{"formula": "wurtzite-phase Al0.67Sc0.33N (0001) layer between two grounded Ti-terminated TiN (111) contacts", "case": "8 cation planes thick, ordered alloy with zigzag chains of the rarer cation, rock-salt TiN strained to fit the film, abrupt single-domain model, with Hf in place of all the outermost cations at its top interface, at the top electrode", "xc": "TASK on r²SCAN+rVV10 geometries", "remark": "the same calculation in r2SCAN+rVV10 missed its lab check; the electrode is strained by up to 5.6%; includes any change in the interface's bonding", "change in the interfacial barrier EC − EF on ferroelectric switching (P away from minus toward the electrode) [eV]": -0.09}
{"formula": "short-circuited metal-insulator-metal stack (metal: Ag(001), insulator: wurtzite AlN(0001))", "case": "8 cation planes thick, fcc Ag strained to fit the film, abrupt single-domain model", "xc": "PBEsol with a finer k-mesh on r²SCAN+rVV10 geometries", "remark": "the same calculation in r2SCAN+rVV10 missed its lab check; the electrode is strained by up to 7.0%; an electrode reconstructed; includes any change in the interface's bonding", "change in the interfacial barrier EC − EF on ferroelectric switching (P away from minus toward the electrode) [eV]": 1.40}
{"formula": "short-circuited metal-insulator-metal stack (metal: Mo(110), insulator: wurtzite Al0.67Sc0.33N(0001))", "case": "8 cation planes thick, ordered alloy with zigzag chains of the rarer cation, bcc Mo strained to fit the film, single domain, with 1/3 O added for each outermost cation at its top interface, at the top electrode", "xc": "RPBE on r²SCAN+rVV10 geometries", "remark": "the same calculation in r2SCAN+rVV10 missed its lab check; an interface reacted; includes any change in the interface's bonding", "change in the interfacial barrier EC − EF on ferroelectric switching (P away from minus toward the electrode) [eV]": 0.14}
{"formula": "a shorted capacitor of wurtzite Al0.67Sc0.33N (0001) on Pt(111) and under Nb-ended NbN(111)", "case": "8 cation planes thick, ordered alloy with zigzag chains of the rarer cation, fcc Pt and rock-salt NbN strained to fit the film, abrupt single-domain model, at the bottom electrode", "xc": "TASK on r²SCAN+rVV10 geometries", "remark": "the same calculation in r2SCAN+rVV10 missed its lab check; the top electrode is strained by up to 5.0%; a band edge is near the Fermi level in r2SCAN+rVV10, so carriers may spill into the film; includes any change in the interface's bonding", "change in the interfacial barrier EC − EF on ferroelectric switching (P away from minus toward the electrode) [eV]": -0.69}
{"formula": "short-circuited Al(001)/PbTiO3(001)/Al(001) capacitor with a tetragonal P4mm film", "case": "16 cation planes thick, ending in TiO2 below and PbO above, fcc Al strained to fit the film, abrupt single-domain model, at the top electrode", "xc": "PBEsol on r²SCAN+rVV10 geometries", "remark": "the same calculation in r2SCAN+rVV10 missed its lab check; carriers spilled into the film in r2SCAN+rVV10, so barriers and fields reflect a pinned band edge, not the interface; an electrode reconstructed; sensitive to the k-mesh; includes any change in the interface's bonding", "change in the interfacial barrier EC − EF on ferroelectric switching (P away from minus toward the electrode) [eV]": -0.04}
{"formula": "shorted Hf0.5Zr0.5O2-based FeCAP (Pca21 phase, (111) orientation) with Pt(111) electrodes", "case": "8 cation planes thick, ordered alloy, fcc Pt strained to fit the film, abrupt single-domain model, polarization counted from cubic fluorite", "xc": "LDA on r²SCAN+rVV10 geometries", "remark": "the same calculation in r2SCAN+rVV10 missed its lab check; an electrode reconstructed; includes any change in the interface's bonding", "change in the interfacial barrier EC − EF on ferroelectric switching (P away from minus toward the electrode) [eV]": 0.03}
{"formula": "short-circuited metal-insulator-metal stack (metal: Pt(111), insulator: wurtzite Al0.67Sc0.33N(0001))", "case": "8 cation planes thick, ordered alloy with zigzag chains of the rarer cation, fcc Pt strained to fit the film, abrupt single-domain model, with Ga in place of all the outermost cations at its top interface, at the top electrode", "xc": "PBEsol with a finer k-mesh on r²SCAN+rVV10 geometries", "remark": "the same calculation in r2SCAN+rVV10 missed its lab check; includes any change in the interface's bonding", "change in the interfacial barrier EC − EF on ferroelectric switching (P away from minus toward the electrode) [eV]": -0.59}
{"formula": "shorted metal-ferroelectric-metal structure of Pca2_1 HfO2(001) with W(110) as top and bottom electrodes", "case": "8 cation planes thick, bcc W strained to fit the film, abrupt single-domain model, polarization counted from cubic fluorite, with 1/2 O removed and 1/2 N added for each outermost cation at its top interface, at the bottom electrode", "xc": "PBEsol with a finer k-mesh on r²SCAN+rVV10 geometries", "remark": "the same calculation in r2SCAN+rVV10 missed its lab check; includes any change in the interface's bonding", "change in the interfacial barrier EC − EF on ferroelectric switching (P away from minus toward the electrode) [eV]": -0.54}
{"formula": "wurtzite-phase Al0.86B0.14N (0001) layer between two grounded N-terminated NbN (111) contacts", "case": "8 cation planes thick, ordered alloy with zigzag chains of the rarer cation, rock-salt NbN strained to fit the film, single domain", "xc": "TASK on r²SCAN+rVV10 geometries", "remark": "the same calculation in r2SCAN+rVV10 missed its lab check; an electrode reconstructed; an interface reacted; includes any change in the interface's bonding", "change in the interfacial barrier EC − EF on ferroelectric switching (P away from minus toward the electrode) [eV]": 0.93}
{"formula": "a shorted capacitor of polar (Pca21) ZrO2 (001) between N-ended ZrN(111) electrodes", "case": "8 cation planes thick, rock-salt ZrN strained to fit the film, single domain, polarization counted from cubic fluorite", "xc": "PBEsol on r²SCAN+rVV10 geometries", "remark": "the same calculation in r2SCAN+rVV10 missed its lab check; the electrode is strained by up to 6.2%; an electrode reconstructed; an interface reacted; includes any change in the interface's bonding", "change in the interfacial barrier EC − EF on ferroelectric switching (P away from minus toward the electrode) [eV]": 0.58}
{"formula": "short-circuited TiB2(0001)/Hf0.5Zr0.5O2(001)/TiB2(0001) capacitor with a polar Pca2_1 film and Ti-terminated electrodes", "case": "8 cation planes thick, ordered alloy, AlB2-type TiB2 strained to fit the film, abrupt single-domain model, polarization counted from cubic fluorite", "xc": "RPBE on r²SCAN+rVV10 geometries", "remark": "the same calculation in r2SCAN+rVV10 missed its lab check; a band edge is near the Fermi level in r2SCAN+rVV10, so carriers may spill into the film; electrons in the film probably pin an interface's barrier; includes any change in the interface's bonding", "change in the interfacial barrier EC − EF on ferroelectric switching (P away from minus toward the electrode) [eV]": 0.64}
{"formula": "short-circuited IrO2(100)/Hf0.5Zr0.5O2(001)/IrO2(100) capacitor with a polar Pca2_1 film and O-terminated electrodes", "case": "8 cation planes thick, ordered alloy, rutile IrO2 strained to fit the film, abrupt single-domain model, polarization counted from cubic fluorite, with 1/2 N added for each outermost cation at its top interface, at the top electrode", "xc": "r²SCAN+rVV10", "remark": "this method missed its lab check; an electrode reconstructed; includes any change in the interface's bonding", "change in the interfacial barrier EC − EF on ferroelectric switching (P away from minus toward the electrode) [eV]": 0.24, "effective electrode screening length (λ_eff) [Å]": 0.027}
{"formula": "shorted metal/Al0.67Sc0.33N/metal structure ((0001)-oriented wurtzite film, Ru(0001) electrodes)", "case": "8 cation planes thick, ordered alloy with zigzag chains of the rarer cation, hcp Ru strained to fit the film, abrupt single-domain model, with 1 N added for each outermost cation at its top interface, at the top electrode", "xc": "LDA on r²SCAN+rVV10 geometries", "remark": "the same calculation in r2SCAN+rVV10 missed its lab check; includes any change in the interface's bonding", "change in the interfacial barrier EC − EF on ferroelectric switching (P away from minus toward the electrode) [eV]": 0.41}
{"formula": "shorted Hf0.5Zr0.5O2-based FeCAP (Pca21 phase, (001) orientation) with Mo(001) electrodes", "case": "8 cation planes thick, ordered alloy, bcc Mo strained to fit the film, abrupt single-domain model, polarization counted from cubic fluorite", "xc": "LDA on r²SCAN+rVV10 geometries", "remark": "the same calculation in r2SCAN+rVV10 missed its lab check; the electrode is strained by up to 5.6%; includes any change in the interface's bonding", "change in the interfacial barrier EC − EF on ferroelectric switching (P away from minus toward the electrode) [eV]": -0.40}
{"formula": "short-circuited Au(001)/PbZr0.5Ti0.5O3(001)/Au(001) capacitor with a tetragonal P4mm film", "case": "17 cation planes thick, ending in (Zr,Ti)O2, ordered alloy, fcc Au strained to fit the film, abrupt single-domain model", "xc": "RPBE on r²SCAN+rVV10 geometries", "remark": "the same calculation in r2SCAN+rVV10 missed its lab check; sensitive to the k-mesh; includes any change in the interface's bonding", "change in the interfacial barrier EC − EF on ferroelectric switching (P away from minus toward the electrode) [eV]": 1.16}
{"formula": "a shorted capacitor of polar (Pca21) ZrO2 (001) between Ta-ended TaC(111) electrodes", "case": "8 cation planes thick, rock-salt TaC strained to fit the film, abrupt single-domain model, polarization counted from cubic fluorite", "xc": "spin-polarized r²SCAN+rVV10 on geometries relaxed without spin", "remark": "the same calculation in r2SCAN+rVV10 missed its lab check; includes any change in the interface's bonding", "change in the interfacial barrier EC − EF on ferroelectric switching (P away from minus toward the electrode) [eV]": -0.80}
{"formula": "short-circuited RuO2(100)/Hf0.5Zr0.5O2(001)/RuO2(100) capacitor with a polar Pca2_1 film and O-terminated electrodes", "case": "8 cation planes thick, ordered alloy, rutile RuO2 strained to fit the film, abrupt single-domain model, polarization counted from cubic fluorite, with 1/2 N added for each outermost cation at its top interface, at the top electrode", "xc": "PBEsol on r²SCAN+rVV10 geometries", "remark": "the same calculation in r2SCAN+rVV10 missed its lab check; sensitive to spin; includes any change in the interface's bonding", "change in the interfacial barrier EC − EF on ferroelectric switching (P away from minus toward the electrode) [eV]": 0.02}
{"formula": "short-circuited Rh(001)/PbZr0.5Ti0.5O3(001)/Rh(001) capacitor with a tetragonal P4mm film", "case": "17 cation planes thick, ending in PbO, ordered alloy, fcc Rh strained to fit the film, single domain", "xc": "PBEsol with a finer k-mesh on r²SCAN+rVV10 geometries", "remark": "the same calculation in r2SCAN+rVV10 missed its lab check; the electrode is strained by up to 6.0%; an interface reacted; includes any change in the interface's bonding", "change in the interfacial barrier EC − EF on ferroelectric switching (P away from minus toward the electrode) [eV]": -0.04}
{"formula": "short-circuited TiN(001)/PbZr0.5Ti0.5O3(001)/TiN(001) heterostructure with PbZr0.5Ti0.5O3 in the tetragonal P4mm phase", "case": "16 cation planes thick, ending in (Zr,Ti)O2 below and PbO above, ordered alloy, rock-salt TiN strained to fit the film, abrupt single-domain model, at the bottom electrode", "xc": "r²SCAN+rVV10", "remark": "this method missed its lab check; the electrode is strained by up to 5.5%; sensitive to spin; carriers spilled into the film in r2SCAN+rVV10, so barriers and fields reflect a pinned band edge, not the interface; electrons in the film probably pin an interface's barrier; includes any change in the interface's bonding", "change in the interfacial barrier EC − EF on ferroelectric switching (P away from minus toward the electrode) [eV]": 0.61}
{"formula": "shorted metal-ferroelectric-metal structure of Pca2_1 HfO2(001) with Mo(110) as top and bottom electrodes", "case": "8 cation planes thick, bcc Mo strained to fit the film, abrupt single-domain model, polarization counted from cubic fluorite, with 1/2 O added and 1/2 H added for each outermost cation at its top interface, at the top electrode", "xc": "PBEsol on r²SCAN+rVV10 geometries", "remark": "the same calculation in r2SCAN+rVV10 missed its lab check; includes any change in the interface's bonding", "change in the interfacial barrier EC − EF on ferroelectric switching (P away from minus toward the electrode) [eV]": 0.15}
{"formula": "a shorted capacitor of polar (Pca21) Hf0.5Zr0.5O2 (001) between W(110) electrodes", "case": "8 cation planes thick, ordered alloy, bcc W strained to fit the film, abrupt single-domain model, polarization counted from cubic fluorite, with Ti in place of all the outermost cations at its top interface, at the top electrode", "xc": "r²SCAN+rVV10", "remark": "this method missed its lab check; includes any change in the interface's bonding", "change in the interfacial barrier EC − EF on ferroelectric switching (P away from minus toward the electrode) [eV]": -0.36, "effective electrode screening length (λ_eff) [Å]": -0.027}
{"formula": "(001)-oriented ferroelectric PbZr0.5Ti0.5O3 film (P4mm) sandwiched between short-circuited nickel-terminated NiAl(001) electrodes", "case": "16 cation planes thick, ending in (Zr,Ti)O2 below and PbO above, ordered alloy, CsCl-type NiAl strained to fit the film, abrupt single-domain model, at the top electrode", "xc": "spin-polarized r²SCAN+rVV10 on geometries relaxed without spin", "remark": "the same calculation in r2SCAN+rVV10 missed its lab check; carriers spilled into the film in r2SCAN+rVV10, so barriers and fields reflect a pinned band edge, not the interface; includes any change in the interface's bonding", "change in the interfacial barrier EC − EF on ferroelectric switching (P away from minus toward the electrode) [eV]": 0.93}
{"formula": "a shorted capacitor of polar (Pca21) Hf0.5Zr0.5O2 (001) between Hf-ended HfN(111) electrodes", "case": "8 cation planes thick, ordered alloy, rock-salt HfN strained to fit the film, abrupt single-domain model, polarization counted from cubic fluorite", "xc": "spin-polarized r²SCAN+rVV10 on geometries relaxed without spin", "remark": "the same calculation in r2SCAN+rVV10 missed its lab check; the electrode is strained by up to 5.3%; includes any change in the interface's bonding", "change in the interfacial barrier EC − EF on ferroelectric switching (P away from minus toward the electrode) [eV]": 0.52}
{"formula": "RuAl(110)/Pca2_1-Hf0.5Zr0.5O2(001)/RuAl(110) heterostructure under short-circuit boundary conditions", "case": "8 cation planes thick, ordered alloy, CsCl-type RuAl strained to fit the film, abrupt single-domain model, polarization counted from cubic fluorite, with 1/2 O added for each outermost cation at its top interface, at the bottom electrode", "xc": "r²SCAN+rVV10", "remark": "this method missed its lab check; includes any change in the interface's bonding", "change in the interfacial barrier EC − EF on ferroelectric switching (P away from minus toward the electrode) [eV]": -0.08, "effective electrode screening length (λ_eff) [Å]": -0.006}